Computed values

## zinc-blende copper(I) bromide
PBEsol+D3(BJ) results
theoretical min. direct gap: 0.365 eV
lab value: band gap = 3.08 eV (cubic (Td), single crystal, direct)

## wurtzite mercury sulfide (P6_3mc), (11-20) surface plane, slab thickness = 4.2 Å
DFT-PBE results
remark: doubtful: it includes the strain energy of another functional's geometry
E_surf: 0.11 J m⁻²

## hafnium silicate (Cmmm), (010) surface plane, slab thickness = 9.8 Å
DFT-PBE results
ionization potential (IP): 6.95 eV

## wurtzite indium antimonide (P6_3mc), (11-20) surface plane, slab thickness = 7.0 Å
DFT-PBE results
E_surf: 0.32 J m⁻²

## Ca2MgP2O8 (R-3m)
DFT-PBEsol results
heat of formation: -2.81 eV/atom

## α-zirconium (P6_3/mmc), (11-20) surface plane, slab thickness = 11.1 Å
DFT-r2SCAN results
DOS within ~0.2 eV of EF: 0.890 states/eV per atom

## InGa2Al3N6 (Cm), neutral N vacancy (site 2 of 6), 36-atom cell
DFT-PBEsol results
mean radial shift ⟨Δr⟩ of the defect's first neighbours (negative if inward): -0.020 Å
maximum host-atom displacement: 0.160 Å

## 4H-germanium, In at a substitutional site (In_Ge) (site 1 of 2), substitution level 1/32
DFT-r2SCAN results
remark: doubtful
substitutional energy: 0.65 eV

## hcp Ir (P63/mmc), (11-20) surface, 6.9 Å film
DFT (LDA) results
vacuum work function: 5.31 eV
lab value: Ir (Fm-3m): work function = 5.67 eV (one particular crystal face)

## TiNbGe4 (F222), (110) surface plane, slab thickness = 6.5 Å
DFT-PBEsol results
vacuum work function: 4.44 eV

## MnFe3 (P-6m2)
DFT-PBEsol results
length of lattice vector a: 2.447 Å
lattice constant c: 7.754 Å
ρ_calc: 9.190 g/cm³
⟨dNN⟩: 2.397 Å
minimum interatomic distance: 2.396 Å

## Mg2Zn3O5 (Imm2), Ag substituting for Mg (Ag_Mg), substitution level 1/6
DFT-r2SCAN results
theoretical max. energy gap near EF: 1.276 eV
theoretical occupied-unoccupied gap: 0.300 eV
lab value: Zn0.6Mg0.4O (alloy, wurtzite, P63mc): optical gap = 4.35 eV (film, 298 K, direct-gap plot, excitonic edge, barrier layer, optical transmittance)

## TaMoSe4 (P-6m2), neutral Mo on the Ta site (Mo_Ta), referenced to the elemental phases, 24 atoms per supercell, biaxial ε∥ = -0.75% in (0001)
PET-OMat-S (machine-learned potential) results
remark: doubtful: it includes the strain energy of another functional's geometry
defect formation energy: 0.31 eV

## ZrTiSi2 (P2_1/m), (010) surface plane, slab thickness = 3.7 Å
revPBE results
vacuum work function: 3.91 eV

## K2PtC2 (P-3m1), (11-20) surface plane, slab thickness = 7.6 Å
TPSS results
remark: doubtful: it includes the strain energy of another functional's geometry
E_surf: 0.36 J m⁻²

## calcium digermanide (P-3m1), (11-20) surface plane, slab thickness = 14.2 Å
PET-OMAD-S (machine-learned potential) results
E_surf: 0.73 J m⁻²